Compound, Symmetry, Functional, Remark, Formation enthalpy [eV atom⁻¹]
Sc4BBr3Cl2, "C2/m, No. 12", HSE06, doubtful: it includes the strain energy of another functional's geometry, -1.65
SrBeAsH, "P3m1, No. 156", MS-B86bl, doubtful: it includes the strain energy of another functional's geometry, -0.73
Sn2WMo2S10, "Cm, No. 8", LDA, doubtful: it includes the strain energy of another functional's geometry, -0.67
B4CO4, "I-4, No. 82", r²SCAN, -, -1.85
BaPdAg2Ga4, "R-3m, No. 166", PBEsol, -, -0.33
TiVO4, "Pmc21, No. 26", PBEsol, -, -2.73
Sc2Pd, "Fd-3m, No. 227", AM05, doubtful: it includes the strain energy of another functional's geometry, -0.63
VSnS4, "P21/c, No. 14", r²SCAN, doubtful, -0.58
InGa5TeSeS4, "Cm, No. 8", rev-vdW-DF2, -, -0.59
Ti2NbGe6, "C222, No. 21", HSE06, doubtful: it includes the strain energy of another functional's geometry, -0.43
BaSrMgHgN, "Pmmm, No. 47", LDA, doubtful: it includes the strain energy of another functional's geometry, -0.63
CaY2Te3, "Immm, No. 71", PET-MAD-S 1.6 (machine-learned potential), -, -1.63
Y3Se2S2, C2/m, WC, doubtful: it includes the strain energy of another functional's geometry, -2.15
Zr3FeAl3Si2, P-62m, r²SCAN, -, -0.64
InGa6P3NSb3, "Cm, No. 8", PBEsol, -, -0.13
PdPt2Si2, "P4/mbm, No. 127", mBEEF, -, -0.55
Hf2ZrTi5N8, "R3m, No. 160", SOGGA, doubtful: it includes the strain energy of another functional's geometry, -1.92
GeBiGaTe4, "C2/m, No. 12", HSE06, doubtful: it includes the strain energy of another functional's geometry, -0.15
YNpSb2, "P4/mmm, No. 123", LDA, doubtful: it includes the strain energy of another functional's geometry, -0.46
ordered WSe0.75Te1.25, "Cm, No. 8", PET-OMat-S (machine-learned potential), doubtful: it includes the strain energy of another functional's geometry, -0.23
Ca2Al3, "Fdd2, No. 43", r²SCAN, -, -0.28
NiCu4Al5, "P4/mmm, No. 123", PET-OMat-S (machine-learned potential), -, -0.28
VPtGa, "I4mm, No. 107", PET-OMat-S (machine-learned potential), -, -0.44
Be3ZnSeTe3, "Pmm2, No. 25", SCAN+rVV10, -, -0.51